Cr3Ni9O16 (P-4m2) by PBE+U => magnetic moment per atom 0.23 μB per atom
MnFe2Ta2O8 (C2/c) by DFT-r2SCAN => magnetic moment per atom 0.00 μB per atom
MoTeO4 (Cmmm) by DFT (LDA) => magnetic moment per atom 0.30 μB per atom
EuSrHfZrO6 (F-43m), at 6 GPa by DFT-r2SCAN => magnetic moment per atom 0.70 μB per atom
CuPF4 (Cmmm), at 12 GPa by DFT-PBEsol => magnetic moment per atom 0.04 μB per atom
NiPd (P4mm) by DFT (LDA) => magnetic moment per atom 0.47 μB per atom
TiCrBi (P-62m) by DFT-PBE (remark: doubtful) => magnetic moment per atom 0.80 μB per atom
Re3Mn3In2C2 (P-4m2) by SCAN (remark: not the ground state) => magnetic moment per atom 0.94 μB per atom
Fe3Co2Pd (P4/mmm) by DFT (LDA) => magnetic moment per atom 2.00 μB per atom
Nb4Co7Ge6 (Im-3m), on the lattice of Zr4Co7Ge6 by DFT-PBEsol => magnetic moment per atom 0.27 μB per atom
FePt4Co3 (P-4m2), +1.5% equibiaxial strain in (001), other strain components zero by DFT-PBEsol => magnetic moment per atom 1.17 μB per atom
L12 Pt3Ni (Pm-3m) by DFT-PBE => magnetic moment per atom 0.00 μB per atom